DFT results

Formula	Symmetry	Case	Method	Remark	Result
B1 lead(II) sulfide	-	Y(Pb) defect, with the pure elements as reservoirs	r2SCAN+rVV10 with HSE06 band edges	not checked against measurements	ΔHf (EF = E_VBM + Eg/2) -4.30 eV; favoured charge state with the Fermi energy at the middle of the band gap 1 e
MgZn7Se8	F-43m	Cr(Mg) defect, an ordered alloy, with the pure elements as reservoirs	rev-vdW-DF2 with HSE06 band edges	not checked against measurements	ΔHf (EF = E_VBM + Eg/2) 2.73 eV; favoured charge state with the Fermi energy at the middle of the band gap 0.00 e
Ga3AlP4	P-43m	Ge(Ga) defect, an ordered alloy, with the pure elements as reservoirs	rev-vdW-DF2 with HSE06 band edges	not checked against measurements	ΔHf (EF = E_VBM + Eg/2) 1.10 eV; favoured charge state with the Fermi energy at the middle of the band gap 1 e
In4AsP3	P-43m	Ni(i) defect, an ordered alloy, with the pure elements as reservoirs	rev-vdW-DF2 with HSE06 band edges	a lower state may be missing; not checked against measurements	ΔHf (EF = E_VBM + Eg/2) 1.23 eV; favoured charge state with the Fermi energy at the middle of the band gap 0.00 e
B-tantala	-	Co(Ta) defect, with the pure elements as reservoirs	rev-vdW-DF2 with HSE06 band edges	not checked against measurements	ΔHf (EF = E_VBM + Eg/2) 8.46 eV; favoured charge state with the Fermi energy at the middle of the band gap -2 e
InAlP2	P-4m2	interstitial Ni, with the pure elements as reservoirs	r2SCAN with HSE06 band edges	a lower state may be missing; not checked against measurements	ΔHf (EF = E_VBM + Eg/2) 1.08 eV; favoured charge state with the Fermi energy at the middle of the band gap 0.00 e
MgZnSe2	P-4m2	Pt(i) defect, an ordered alloy, with the pure elements as reservoirs	HSE06	a lower state may be missing; a hybrid suits this metal reservoir poorly; not checked against measurements	ΔHf (EF = E_VBM + Eg/2) 1.49 eV; favoured charge state with the Fermi energy at the middle of the band gap 0.00 e; defect formation energy of the +2 charge state for EF at the valence band edge 0.28 eV; defect formation energy of the +1 charge state for EF at the valence band edge 0.80 eV; defect formation energy of the 0 charge state for EF at the valence band edge 1.49 eV
hafnium silicate	I41/amd	Sc(Hf) defect, with the pure elements as reservoirs	r2SCAN with HSE06 band edges	not checked against measurements	ΔHf (EF = E_VBM + Eg/2) 0.67 eV; favoured charge state with the Fermi energy at the middle of the band gap -1 e
rhombohedral antimony(III) telluride	R-3m	Ba(Sb) defect, with the pure elements as reservoirs	r2SCAN+rVV10 with HSE06 band edges	an unsure finite-size correction; not checked against measurements	ΔHf (EF = E_VBM + Eg/2) -3.12 eV; favoured charge state with the Fermi energy at the middle of the band gap -1 e
rhombohedral LaAlO3	R-3c	Zr on La's site, with the pure elements as reservoirs	r2SCAN with HSE06 band edges	not checked against measurements	ΔHf (EF = E_VBM + Eg/2) 1.70 eV; favoured charge state with the Fermi energy at the middle of the band gap 1 e
α-TeO2	P41212	Au on Te's site, in the growth that favours it most, with chemical potentials relative to the elements of 0 eV for Au and -0.97 eV for Te	r2SCAN with HSE06 band edges	not checked against measurements	ΔHf (EF = E_VBM + Eg/2) 2.45 eV
Al4Sb3As	P-43m	Sn on Sb's site, an ordered alloy, with the pure elements as reservoirs	rev-vdW-DF2 with HSE06 band edges	not checked against measurements	ΔHf (EF = E_VBM + Eg/2) 1.07 eV; favoured charge state with the Fermi energy at the middle of the band gap -1 e
α-molybdenum ditelluride	-	Bi(Mo) defect, with the pure elements as reservoirs	r2SCAN+rVV10 with HSE06 band edges	not checked against measurements	ΔHf (EF = E_VBM + Eg/2) 3.67 eV; favoured charge state with the Fermi energy at the middle of the band gap 0.00 e
As2Se3	C2/m	Bi on As's site, on the 4i site with 3 Se neighbours at a mean 2.47 Å, with the pure elements as reservoirs	rev-vdW-DF2 with HSE06 band edges	not checked against measurements	ΔHf (EF = E_VBM + Eg/2) -0.45 eV; favoured charge state with the Fermi energy at the middle of the band gap 0.00 e
wurtzite cadmium sulphide	-	K(Cd) defect, with the pure elements as reservoirs	rev-vdW-DF2 with HSE06 band edges	not converged with the cell's size; not checked against measurements	ΔHf (EF = E_VBM + Eg/2) 0.69 eV; favoured charge state with the Fermi energy at the middle of the band gap -1 e
B-niobium(V) oxide	-	Zn(Nb) defect, with the pure elements as reservoirs	HSE06	a hybrid suits this metal reservoir poorly; not checked against measurements	ΔHf (EF = E_VBM + Eg/2) 8.00 eV; favoured charge state with the Fermi energy at the middle of the band gap -3 e; defect formation energy of the +3 charge state for EF at the valence band edge 6.35 eV; defect formation energy of the +2 charge state for EF at the valence band edge 6.71 eV; defect formation energy of the +1 charge state for EF at the valence band edge 7.76 eV; defect formation energy of the 0 charge state for EF at the valence band edge 9.19 eV